Computed values

[transition-state theory on r2SCAN+rVV10] bare Ru(0001) surface, (benzene)(1,3-cyclohexadiene)ruthenium adsorbed on a full inhibitor layer of bis(dimethylamino)dimethylsilane (bound by SiMe2(NMe2)2 → SiC6H17N2* + ½ H2; 1.9 per nm²), less one molecule per cell,, slab cell with a surface area of 1.57 nm² (remark: not checked against measurements; with estimated vibrations): Arrhenius activation energy of molecular desorption at 250 °C = 2.21 eV, lg(A/s⁻¹) for desorption of the undissociated molecule, T = 250 °C = 18.1, log10 of the rate coefficient for molecular desorption in s⁻¹ at 150 °C = -8.2, log10 of the rate coefficient for molecular desorption in s⁻¹ at 250 °C = -3.1, log10 of the rate coefficient for molecular desorption in s⁻¹ at 350 °C = 0.3
[HSE06-D3(BJ)//r2SCAN+rVV10] hydroxylated (0001) surface of α-Al₂O₃ with a bridging OH density of 15.3 nm⁻², reaction O-H* + Ru(EtCp)2 → O-Ru(EtCp)* + EtCpH (first ligand exchange), lateral cell area of 1.37 nm² (remark: r2SCAN+rVV10 missed its lab check on barriers; includes a rearrangement after desorption): overall reaction barrier, maximum energy rise from any state to a subsequent state, including product desorption = 3.91 eV
[r2SCAN meta-GGA] tungsten disilicide (WSi₂) in I4/mmm, (100) face, C11b structure, 16.1 Å slab, with a stepped cut in a cell of 3.21 × 15.60 Å: electron work function = 4.84 eV [observed: WSi2 (I4/mmm): work function 4.62 eV]
[r2SCAN+rVV10] a-SiO₂ slab with 4.1 surface OH per nm², full inhibitor layer of 1-hexyne (bound by BuCCH + H* → C6H11*), grafting density 3.4 molecules/nm², 1.45 nm² simulation cell (remark: one patch of a glass that a learned potential made; the slab has a lower form; this layer may not form): average carbon–oxygen distance for the bonds that attach the adsorbate to the surface = 1.38 Å, mean Bader charge of the largest adsorbed fragment of a molecule = 0.62 e, shift in the slab cell's dipole moment on inhibitor coverage, relative to the uninhibited surface (positive end towards vacuum counted as positive) = 0.65 e Å
[LAK on r2SCAN geometries] amorphous In-Ga-Zn oxide (In:Ga:Zn = 10:1:1), O atom (bonded to 4 In at 2.14 to 2.40 Å), defect-free, quenched sample 2 (remark: such values missed their lab check; a learned potential made the glass): oxygen-17 quadrupolar coupling C_Q = 3.38 MHz
[HSE06 on r2SCAN geometries] low-density a-InGaZnO₄ (ρ = 5.53 g/cm³), O atom (bonded to 1 In, 1 Ga and 1 Zn; 3.47 Å from the defect) at an O vacancy (charge +2; the missing O was bonded to 2 In and 1 Zn; nearest metals Zn at 2.8 Å, In at 2.9 Å, Zn at 3.2 Å, In at 3.3 Å and Ga at 3.6 Å) (remark: such values missed their lab check; a learned potential made the glass): oxygen-17 quadrupolar coupling C_Q = 3.81 MHz
[ωB97M-V//ωB97X-D3(BJ)] fragmentation of gaseous NiPr₂ into CH₃CHNCH(CH₃)₂ and CH₃⁻ upon electron capture, parent molecule: diisopropylaminyl radical (remark: not checked against measurements): E_th (thermochemical, 0 K) = 0.74 eV
[vdW-DF2] SiCl₄ on the bare molybdenum (110) surface, coverage 0.89 × 10¹⁴ cm⁻², molecular state (remark: the same calculation in r2SCAN+rVV10 missed its lab check; at best metastable, as a reacted form is lower in r2SCAN+rVV10): ΔE_ads (negative means binding) = -0.39 eV
[scalar-relativistic r2SCAN] potassium–cadmium neutral-atom pair in isolation, lowest-energy state found, μ > 0 for Cd(δ+) polarity: electric dipole moment at an internuclear distance of 1.2 Å = -5.15 D, electric dipole moment at an internuclear distance of 1.3 Å = -5.77 D, electric dipole moment at an internuclear distance of 1.4 Å = -6.20 D, electric dipole moment at an internuclear distance of 1.5 Å = -6.48 D, electric dipole moment at an internuclear distance of 1.6 Å = -6.65 D, electric dipole moment at an internuclear distance of 1.8 Å = -6.81 D
[transition-state theory on r2SCAN+rVV10] bare TiN(100), reaction Ru(C6H6)(chd) → Ru(chd)* + C6H6* (Ru(C6H6)(chd) = (benzene)(1,3-cyclohexadiene)ruthenium) at a full inhibitor layer of bis(dimethylamino)dimethylsilane (bound by SiMe2(NMe2)2 → SiC4H12N* + C2H6N*; 1.1 per nm²), less one molecule per cell,, 1.78 nm² cell, gas at 10 Pa (remark: not checked against measurements; from a constrained structure, not a true saddle; with estimated vibrations): k_B T² d ln k/dT for the reaction from the adsorbed state at 250 °C = 0.53 eV, log10 of the pre-exponential factor for the reaction from the adsorbed state in s⁻¹ at 250 °C = 13.0, common logarithm of the forward reaction rate coefficient (per second, from the adsorbed state) at 250 °C = 7.9, log10(k_rev/s⁻¹) at 250 °C = -2.3, log10 of the reaction probability per surface collision at 250 °C = -1.8
[r2SCAN+rVV10 with HSE06 band edges] hexagonal cadmium selenide, phosphorus-on-cadmium substitution, best-case growth conditions for incorporation, μ_P = 0 eV and μ_Cd = -1.15 eV with the elemental standard states as zero (remark: an unsure finite-size correction; not checked against measurements): E_form at the VBM (q = +3) = 0.41 eV
[scalar-relativistic MP2] gold–mercury neutral-atom pair in isolation, zero of energy at infinitely separated atoms, lowest electronic state obtained (remark: not checked against measurements): interaction energy at a separation of 2.6 Å = -0.610 eV
[ωB97M-V//ωB97X-D3(BJ)] gaseous MgEt(NH2), name: amido(ethyl)magnesium: ΔE_relax (cation, neutral geometry → cation geometry) = -0.49 eV
[r2SCAN meta-GGA] hexagonal lanthanum oxide, pair made of an interstitial hydrogen atom and interstitial oxygen, charge +1, on the O site with 6 La at 2.73 Å, atom: O with 1 H at 0.98 Å, 6 La at 2.74 to 2.99 Å and 1 O at 3.40 Å, 1.0 Å from the defect: QTAIM atomic charge of O in the ground state = -1.38 e, shift in the QTAIM atomic charge of O from its value in the defect-free crystal = 0.06 e
[HSE06 on r2SCAN geometries] amorphous In-Zn oxide (In:Zn = 1:1), O atom (bonded to 2 In and 2 Zn; 2.63 Å from the defect) at an O vacancy holding two H (charge 0; as two H on metals; the missing O was bonded to 4 In; nearest metals In at 2.1 Å, In at 2.2 Å, In at 2.2 Å, In at 2.3 Å and Zn at 3.5 Å) (remark: such values missed their lab check; a learned potential made the glass): oxygen-17 quadrupolar coupling C_Q = -1.79 MHz
[LAK on r2SCAN geometries] non-crystalline In–Ga–Zn oxide with [In]:[Ga]:[Zn] = 5:1:3, O atom (bonded to 2 In and 2 Zn; 3.51 Å from the defect) at an O vacancy (charge 0; the missing O was bonded to 3 In and 1 Zn; nearest metals In at 1.7 Å, In at 1.9 Å, Zn at 2.2 Å, In at 2.7 Å and In at 3.5 Å) (remark: such values missed their lab check; a learned potential made the glass): oxygen-17 quadrupolar coupling C_Q = -3.19 MHz